Compound, Space group, System, Functional, Remark, Result
an isolated pair of neutral Mo and Tl atoms, -, lowest electronic state found, scalar-relativistic r2SCAN, -, ε_HOMO(R = 0.9 Å) -3.81 eV; ε_HOMO(R = 1 Å) -3.78 eV; ε_HOMO(R = 1.1 Å) -3.74 eV; ε_HOMO(R = 1.2 Å) -3.71 eV; ε_HOMO(R = 1.3 Å) -3.88 eV; ε_HOMO(R = 1.4 Å) -3.90 eV
Si, -, "carbon–vacancy defect pair (C_Si–Vac_Si), charge -1, spin 1/2, about Cs symmetry, nucleus: Si with 3 Si at 2.37 to 2.49 Å, 3.66 Å from the atom with the most spin, mean of 2 alike", PBEsol on HSE06 geometries, -, site spin magnetisation (Voronoi-cell integration) 0.028 electrons
Be-Hf co-doped wurtzite AlN with 25% Be and 25% Hf on the cation sites, -, "stress-free, Al24Be12Hf12N48 SQS supercell, one configuration", r2SCAN, the same calculation in r2SCAN+rVV10 missed its lab check, k_t² 18.4 %
gaseous TaH2F2, -, name: difluorodihydridotantalum, B2GP-PLYP-D3(BJ)//ωB97X-D3(BJ), not checked against measurements, vertical ionization potential 8.32 eV; adiabatic IE 8.02 eV; EA (vertical) 0.23 eV
F-doped Σ5 (210)[001] symmetric tilt grain boundary in fcc Rh, -, "at interstitial sites, 6.19 atoms nm⁻² of solute", LAK + Landauer transport, the same calculation in r2SCAN missed its lab check on pure metals' clean boundaries; the solute changed the boundary's structure, change in specific resistance relative to the clean grain boundary 0.213 fΩ m²; AR 0.515 fΩ m²; average electron reflection coefficient 55.0 %; Landauer conductance per unit area 1.068 ×10¹⁵ S/m²
Al3Ta, "I4/mmm, no. 139", "D0_22 structure, 0.2 at.% excess Ta", RPBE + transition-state theory with r2SCAN vibrations, the same calculation in r2SCAN missed its lab check on diffusion in compounds; a lower path may exist, activation energy for net-transport (non-tracer) diffusion of whole formula units along the c axis at 300 °C 2.49 eV; log10 of the mass-transport (not tracer) diffusion coefficient of whole formula units in cm²/s at 100 °C along the c axis -36.9; log10 of the mass-transport (not tracer) diffusion coefficient of whole formula units in cm²/s at 300 °C along the c axis -25.2; log10 of the mass-transport (not tracer) diffusion coefficient of whole formula units in cm²/s at 400 °C along the c axis -21.9
"atomic F adsorbed on hydroxylated α-Al2O3(1-102), with 4.1 terminal OH and 4.1 bridging OH per nm²", -, θ = 0.82 nm⁻², r2SCAN+rVV10, a bond of the surface opens, "deformation energy of the surface 2.64 eV; interaction energy between the deformed adsorbate and the deformed surface -5.98 eV; ΔEc,nl on adsorption (nonlocal dispersion term) -0.09 eV; zero-point vibrational energy difference upon adsorption 0.06 eV; highest harmonic vibrational frequency of the adsorbate 670 1/cm"
the reaction CH2C* + O* → CHC* + OH* on Cu(111), -, -, rev-vdW-DF2, -, length of the breaking C-H bond in the transition state 1.34 Å; H-O separation at the saddle point for the nascent bond 1.30 Å; modulus of the imaginary harmonic frequency of the transition structure on a rigid slab 1414 1/cm; net Bader charge of the adsorbate at the transition state -1.23 e; zero-point energy contribution to the forward activation barrier -0.15 eV
bond cleavage in gaseous TaOCl⁻ yielding TaO⁻ and a neutral Cl atom, -, -, ωB97M-V//ωB97X-D3(BJ), not checked against measurements, fragmentation energy at 0 K 5.41 eV
N at the coincidence interface of Rh(111) with N-terminated wurtzite AlN(000-1), -, "one solute atom per 0.75 nm², with AlN strained -0.1% and -0.1% to fit a 4:3 surface-cell match at 30° rotation", RPBE, "the same calculation in r2SCAN missed its lab check; an idealized interface, with no sites tried inside the AlN; includes a transfer of charge that parted faces wouldn't have", "free-surface minus interface segregation energy per solute atom (Rice-Wang, negative = embrittling), with the solute on the AlN fracture surface -2.00 eV"
isolated slab with 2 metal-atom layers built from bulk ferroelectric Pca21 Hf0.5Zr0.5O2 in the (111) orientation, -, "polar axis [001], Hf planes alternating with Zr planes, 1×2 cell, 1 × (O²⁻ adsorbed on the + face, O²⁻ removed from the − face) per 91 Å² cell", r2SCAN+rVV10, not checked against measurements; it may have no barrier to the lower form; only metastable, "relaxation of the metal-layer spacing d_1,2 compared with the bulk crystal (first layer on the positive side of the polarization) 0.3 %"
"aqueous conversion of [Al(HP2O7)(OH)(H2O)3]⁻ (octahedral, singlet, ligand bound by 2 phosphoryl O, protonated at phosphoryl O) to [Al(H2P2O7)(OH)2(H2O)2]⁻ (octahedral, singlet, ligand bound by 2 phosphoryl O, protonated at phosphoryl O ×2)", -, "balanced by liquid water; ligand, in any protonation state: pyrophosphate", ωB97M-V/SMD//B3LYP-D4 with no outer waters, not checked against measurements, standard free energy change ΔG° at 25 °C 7.5 kJ mol⁻¹
amorphous ternary oxide containing indium and zinc in a mole ratio of 1 to 3, -, "In atom (bonded to 5 O; 2.18 Å from the defect) at an O vacancy (charge +2; the missing O was bonded to 1 In and 3 Zn; nearest metals Zn at 2.1 Å, In at 2.2 Å, Zn at 2.3 Å, Zn at 2.4 Å and In at 3.4 Å)", LAK on r2SCAN geometries, "such values missed their lab check, which had only other elements; a learned potential made the glass; includes a lasting rearrangement of the glass", ¹¹⁵In quadrupolar coupling constant C_Q 220 MHz
interstitial H2O (molecular or as 2 OH) in amorphous InGaZnO4 quenched at 3 K/ps, -, "at a site beside a void where it rests at charge 0 as two hydroxyls, with O bonded to Ga at 1.91 Å, Zn at 2.01 Å, Zn at 2.09 Å, and O bonded to Ga at 2.01 Å, In at 2.26 Å", HISS, "a learned potential made the glass; not checked against measurements, and a related check on crystals missed; one site in one model", total energy of the two-hydroxyl configuration minus that of the molecular configuration -1.19 eV
gas-phase dissociation SiCl2(SMe) → SiCl(SMe) + Cl, -, -, B2GP-PLYP-D3(BJ)//ωB97X-D3(BJ), not checked against measurements, BDE at 0 K 2.82 eV
amorphous phase of In-Ga-Zn-O with 1:3:2 cation stoichiometry, -, "Zn atom (neighbours O at 1.93, 1.97, 2.02 and 2.31 Å; nearest metal Ga at 2.87 Å; 1.96 Å from the defect) at an O vacancy (charge +1; the missing O was bonded to 2 Ga and 1 Zn; nearest metals Ga at 1.7 Å, Ga at 1.8 Å, Zn at 2.0 Å, Ga at 2.7 Å and Zn at 3.4 Å)", r2SCAN, not checked against measurements; a learned potential made the glass; the isotropic part lacks core polarization; this form is never the stable one in HSE06, A_iso(⁶⁷Zn) 36.1 MHz; smallest-magnitude principal value of the ⁶⁷Zn hyperfine tensor 28.5 MHz; ⁶⁷Zn HFC tensor principal value of intermediate magnitude 28.7 MHz; ⁶⁷Zn HFC tensor principal value of greatest magnitude 51.2 MHz